{"compound": "CoV2Se4", "space_group": "C2/m", "method": "r²SCAN+DMFT at 600 K with no U on the anions and a fixed double counting", "remark": "as a metal, which may be false", "DMFT luminous transmittance of a 10 nm thick metallic film [%]": 38, "calculated paramagnetic-state gap in the dynamical mean-field theory calculation of optical properties [eV]": 0.0, "conductivity spectral weight from 0 to 0.5 eV in DMFT, normalised to its band-theory value [%]": 68, "DMFT absorption coefficient at 5000 nm [per μm]": 17.3, "R(5000 nm) from DMFT [%]": 75, "DMFT solar absorptance of a flat surface [%]": 57.1}
{"compound": "Fe3Ni13", "space_group": "P-6m2", "method": "r²SCAN+DMFT at 600 K with a fixed double counting", "DMFT luminous transmittance of a 10 nm thick metallic film [%]": 26, "calculated paramagnetic-state gap in the dynamical mean-field theory calculation of optical properties [eV]": 0.0, "conductivity spectral weight from 0 to 0.5 eV in DMFT, normalised to its band-theory value [%]": 67, "DMFT absorption coefficient at 5000 nm [per μm]": 35.9, "R(5000 nm) from DMFT [%]": 87, "DMFT solar absorptance of a flat surface [%]": 30.4}